Computed values

crystal & space group & functional & result \\
\hline
C3H5ClN2O & P21/c & r²SCAN+rVV10 shifted to the HSE06 gap & long-wavelength index of refraction 1.70; electronic part of the relative permittivity (εel) 2.89; 589 nm refractive index 1.73; long-wavelength refractive-index anisotropy 0.165; birefringence Δn at 589 nm 0.176; Abbe's number 38 \\
Pd-Pt-Ag compound Pd3Pt3Ag2 & C2/m, #12 & DFT-r2SCAN & single-crystal elastic constant C46 -2.3 GPa \\